DFT results

r²SCAN+rVV10 run on Sb4Sn3Sr in Pnma finished: calculated density = 6.02 g/cm³, ΔE vs. competing phases = -21 meV per atom, cohesive energy (E_coh) = 3.28 eV atom⁻¹, total DOS at the Fermi energy = 0.02 per eV per atom
r2SCAN run on O22Sr19 in P4/mmm finished: enthalpy of formation = -2.7 eV atom⁻¹
r2SCAN run on AlP in P2/m, neutral Al vacancy finished: change in net spin moment caused by a single vacancy = 1 μ_B
r2SCAN run on BMn3 in Cmcm, (130) surface finished: work function Φ = 4.6 eV
r²SCAN+rVV10 run on Ga2GeTe2 in P-3m1 finished: G = 20 GPa, Young's modulus = 50 GPa
learned potential, on a structure that it relaxed and DFT didn't run on AlGa2PdPt in P3m1, (01-11) surface finished: adsorption energy of CO predicted by a machine-learned interatomic potential on its own optimized structure, with no DFT optimization = -0.82 eV
r2SCAN run on Ca15GeNaO64Y31 in R3m finished: calculated band gap = 4.2 eV
r2SCAN run on TlPbCl3 in Pnma finished: average volume per atom = 32 Å3/atom